According to r²SCAN, Si substituting for Ti at the (131) twin boundary in C54 TiSi2 (1.37 at./nm² of solute, a < b < c) (remark: not checked against measurements) has a segregation energy at the most favorable site relative to the corresponding bulk TiSi2 site, negative if segregating of -1.22 eV.